DFT results

crystal	space group	system	theory	remark	result
GaZn₂	I4/mmm	Ge-for-Ga substitution, 1/9 substitution	DFT (r2SCAN)	doubtful: the cells may differ in a second way, such as a distortion that only some of them made, so their differences needn't come from the stated change	mean density of states in a window of roughly ±0.4 eV centred on EF 0.236 states/eV per atom
Al₃Ir₂	P3̄m1	neutral Ir self-interstitial, supercell of 45 atoms	vdW-DF-cx	-	mean density of states in a window of roughly ±0.4 eV centred on EF 0.439 states/eV per atom
Au₆La₆Ni₆SbSn₁₁	Cmm2	-	hybrid DFT (HSE06)	-	mean density of states in a window of roughly ±0.4 eV centred on EF 0.319 states/eV per atom
TaW₂	I4/mmm	Ti-for-W substitution, 1/18 substitution	DFT-PBEsol	-	mean density of states in a window of roughly ±0.4 eV centred on EF 0.591 states/eV per atom
Pt₈Rh	I4/mmm	Pd-for-Pt substitution (next to 11 Pt and 1 Rh), 1/24 substitution	r²SCAN+SOC	-	mean density of states in a window of roughly ±0.4 eV centred on EF 1.442 states/eV per atom
Rh₃ScSi₇	R3̄c	Sn-for-Si substitution (9-fold site), 1/28 substitution	optB88-vdW	-	mean density of states in a window of roughly ±0.4 eV centred on EF 0.233 states/eV per atom
Fe2Al3Si	Fd-3m	Sn substituting for Fe, 1 in 8	hybrid DFT (HSE06)	-	mean density of states in a window of roughly ±0.4 eV centred on EF 0.266 states/eV per atom
AlAu	Cmcm	Ga-for-Al substitution, 1/12 substitution	TM	-	mean density of states in a window of roughly ±0.4 eV centred on EF 0.260 states/eV per atom
Mo₅NbTi	Fmm2	Cr-for-Mo substitution (site 4 of 5), dopant: Cr, 20%	DFT (LDA)	-	mean density of states in a window of roughly ±0.4 eV centred on EF 0.905 states/eV per atom
HfPd₆Sc	P4/mmm	Au-for-Pd substitution (next to 4 Hf and 8 Pd), 1/24 substitution	DFT-PBEsol	doubtful: the average over energy may be far from the value at the Fermi level itself, and can even change the other way	mean density of states in a window of roughly ±0.4 eV centred on EF 0.245 states/eV per atom
Cl₄Cu₆SSe₃	R3	-	DFT (r2SCAN)	-	mean density of states in a window of roughly ±0.4 eV centred on EF 0.838 states/eV per atom; excess enthalpy over a mechanical mixture of I213 Cu₃Se₂Cl₂ and I213 Cu₃S₂Cl₂ -0.443 meV/atom
Ge₃Sn₂	C2/c	Bi-for-Sn substitution (next to 4 Ge), 1/12 substitution	optPBE-vdW	-	mean density of states in a window of roughly ±0.4 eV centred on EF 0.171 states/eV per atom
L12 Fe3Pt	Pm-3m	Ge substituting for Fe, 1 in 24	DFT (r2SCAN)	doubtful: the cells may differ in a second way, such as a distortion that only some of them made, so their differences needn't come from the stated change	mean density of states in a window of roughly ±0.4 eV centred on EF 0.705 states/eV per atom; DOS spin polarization near EF -67.94 %; total spin moment per cell 70.58 Bohr magnetons; largest atomic spin magnetic moment 3.186 Bohr magnetons
Rh₂Zn	I4/mmm	Al-for-Zn substitution, 1/9 substitution	DFT-PBEsol	-	mean density of states in a window of roughly ±0.4 eV centred on EF 1.154 states/eV per atom
Co₈Nb₃Ta	P3m1	-	DFT (r2SCAN)	-	mean density of states in a window of roughly ±0.4 eV centred on EF 1.156 states/eV per atom; DOS spin polarization near EF -18.77 %; largest atomic spin magnetic moment 1.794 Bohr magnetons
rhombohedral Bi	R-3m	Ta substituting for Bi, 1 in 32	DFT-PBEsol	doubtful	mean density of states in a window of roughly ±0.4 eV centred on EF 0.467 states/eV per atom